According to HSEsol, Eu3In2P4 [Pnnm] has a net magnetization of 2.3 μB per atom.
According to revPBE, CdCeCsSe₃ [Cmcm] (remark: in its own antiferromagnetic order) has a net magnetization of 0.0 μB per atom.
At the r2SCAN0 level, calcite-type cobaltous carbonate (remark: in its own antiferromagnetic order) shows a net magnetization of 0.0 μB per atom.
At the r²SCAN level, siderite (FeCO3) [R-3c] (remark: in its own antiferromagnetic order) shows a net magnetization of 0.0 μB per atom.
In experiments on Fe3O4 (Fd-3m), the saturation moment per atom is 0.586 μB (inverse spinel, low temperature). At the r2SCAN+U level, magnetite (triiron tetraoxide) [Fd3̄m] shows a net magnetization of 0.6 μB per atom.
According to r2SCAN+D3, K2FeGe3Se8 [P21] (remark: D3 may have made this false; in its own antiferromagnetic order) has a net magnetization of 0.0 μB per atom.
According to HSE06, alpha-PdTi has a net magnetization of 0.6 μB per atom.
According to OFR2, Mo2S3 [P21/m] has a net magnetization of 0.0 μB per atom.
According to r2SCAN+rVV10, A15 GaCr₃ (remark: in its own antiferromagnetic order) has a net magnetization of 0.0 μB per atom.
At the LAK level, fcc calcium metal shows a net magnetization of 0.0 μB per atom.
According to B3LYP, La3S4 [I-43d] has a net magnetization of 0.0 μB per atom.
According to vdW-DF-cx, C15 LaRu2 [Fd-3m] has a net magnetization of 0.0 μB per atom.
At the vdW-DF2 level, chromium dichloride [Pnnm] (remark: in its own antiferromagnetic order) shows a net magnetization of 0.0 μB per atom.
At the HSE06 level, iseite (Mo₃Mn₂O₈) shows a net magnetization of 0.0 μB per atom.
According to revPBE+D3, Magnéli phase tetratitanium heptaoxide has a net magnetization of 0.1 μB per atom.
According to LAK, molybdenum has a net magnetization of 0.0 μB per atom.
At the HSE06 level, manganese(II) aluminate spinel (remark: in its own antiferromagnetic order) shows a net magnetization of 0.0 μB per atom.
According to optB88-vdW, layered perovskite Sr2RuO4 [I4/mmm] (remark: in its own antiferromagnetic order) has a net magnetization of 0.0 μB per atom.
At the B3LYP level, Rh₃Hf [Pm3̄m] shows a net magnetization of 0.0 μB per atom.
According to HSEsol, chalcopyrite AgFeSe2 [I-42d] (remark: in its own antiferromagnetic order) has a net magnetization of 0.0 μB per atom.
Experimentally, SnCoTi (F-43m) has a saturation moment per atom of 0.119 μB (C1_b half-Heusler). At the vdW-DF2 level, SnCoTi [F4̄3m] shows a net magnetization of 0.3 μB per atom.
According to r2SCANh, alpha-manganous sulfide [Fm3̄m] (remark: in its own antiferromagnetic order) has a net magnetization of 0.0 μB per atom.
At the BEEF-vdW level, rutile-type cobaltous fluoride (remark: in its own antiferromagnetic order) shows a net magnetization of 0.0 μB per atom.
In experiments on Fe3C (Pnma), the saturation moment per atom is 1.2 μB (cementite, 291 K, average per Fe atom at 18 C). At the optB86b-vdW level, cementite (triiron carbide) shows a net magnetization of 1.3 μB per atom.
At the PBE+D3 level, O'3-sodium nickel dioxide [C2/m] (remark: in its own antiferromagnetic order) shows a net magnetization of 0.0 μB per atom.
According to r²SCAN, Cr7C3 [Pnma] (remark: in its own antiferromagnetic order) has a net magnetization of 0.0 μB per atom.
According to MS2, cubic Laves phase Mo₂Zr has a net magnetization of 0.0 μB per atom.
At the HSE06+D3 level, Rh2Si [Pnma] shows a net magnetization of 0.1 μB per atom.
At the revPBE+D3 level, calcite-type iron(III) borate (remark: D3 may have made this false; in its own antiferromagnetic order) shows a net magnetization of 0.0 μB per atom.
At the LDA level, honeycomb sodium iridate shows a net magnetization of 0.2 μB per atom.
According to LDA, SmCrO3 [Pnma] (remark: in its own antiferromagnetic order; 4f moments left out) has a net magnetization of 0.0 μB per atom.
Experimentally, Co3Nb (C15, Fd-3m) has a saturation moment per atom of 0.128 μB. At the PBE level, Co₃Nb [P6₃mc] shows a net magnetization of 0.6 μB per atom.